DFT results

| crystal | symmetry | functional | remark | ΔE_mix vs. P21/m AsSCl and P21/m AsSeCl [meV/atom] |
|---|---|---|---|---|
| As4 Cl4 S3 Se1 | #8 | r2SCAN+D3(BJ) | doubtful: the cell and its end members may not have kept one structure | -10.60 |